Calculated properties

rhombohedral Sc3AlO6 in R3, no. 146, neutral Sc-on-Al antisite defect, 40-atom cell, chemical potentials of the pure elements
functional: PBEsol
formation energy: -1.29 eV

TaWMo in Fmm2, (010) surface, 6.9 Å film
functional: PBE
density of states within about 0.2 eV of the Fermi level: 0.971 states/eV per atom

B2 NiAl
functional: PBE
density of states within about 0.4 eV of the Fermi level: 0.438 states/eV per atom

cubic SrTiO3
functional: GW (G0W0 from PBE)
computed band gap: 3.39 eV
lab value: band gap 3.2 eV (298 K)